Calculated properties

gaseous MnEt(CO)4⁺, doublet, cation of: tetracarbonyl(ethyl)manganese by B2GP-PLYP-D3(BJ)//ωB97X-D3(BJ) -> electronic energy difference E(quartet) − E(doublet) 1.17 eV
gaseous CoCp(C2Me2)(CO)⁺, doublet, cation of: (2-butyne)(carbonyl)(cyclopentadienyl)cobalt by B2GP-PLYP-D3(BJ)//ωB97X-D3(BJ) (remark: spin-contaminated) -> electronic energy difference E(quartet) − E(doublet) 0.94 eV
gaseous Fe(CO)3(py)⁻, doublet, anion of: tricarbonyl(pyridine)iron by ωB97M-V//ωB97X-D3(BJ) (remark: spin-contaminated) -> electronic energy difference E(quartet) − E(doublet) 0.28 eV